amorphous InGaZnO4 quenched at 270 K/ps, O atom (bonded to 4 Zn; 3.24 Å from the defect) at an O vacancy (charge +2; the missing O was bonded to 1 In, 1 Ga and 1 Zn; nearest metals Zn at 1.7 Å, In at 2.1 Å, Ga at 2.9 Å, Zn at 3.2 Å and Zn at 3.5 Å) by LAK on r²SCAN geometries (remark: such values missed their lab check; a learned potential made the glass; includes a lasting rearrangement of the glass) → quadrupole coupling C_Q of ¹⁷O -1.63 MHz